DFT results

1. rutile stannic oxide, Ir-on-Sn substitution (IrSn), charge +2, spin 1/2, about D2h symmetry: HSE06 net spin on all the Ir atoms 0.57 electrons, net spin on all the O atoms 0.43 electrons, net spin on all the Sn atoms 0.00 electrons